Calculated properties

Calculations on near-interfacial V_O in an amorphous Al<sub>2</sub>O<sub>3</sub>/SiO<sub>2</sub> bilayer, both layers amorphous (2.6 Å into the amorphous Al2O3 from interface 1) with HISS (remark: one site in one model; shallow levels aren't counted; a nearby site is lower; a lower state of another sort isn't counted; a lower structure may be missing) yield a stable charge state at the VBM of amorphous Al<sub>2</sub>O<sub>3</sub> of 2 e and a defect charge state with the Fermi level at the conduction band edge of amorphous Al<sub>2</sub>O<sub>3</sub> of -2 e.